Simulation summary

Crystal  Method  Remark  Adsorption energy (negative if bound) [eV]  Formation energy (against CH4(g) and H2(g)) [eV]
cyclo[C(CHCH3)CHCHCHCH] adsorbate on Ni/Si-terminated NiSi(010), Miller indices for b < a < c  optB88-vdW//rev-vdW-DF2  the same calculation in rev-vdW-DF2 missed its lab check  -3.01  5.20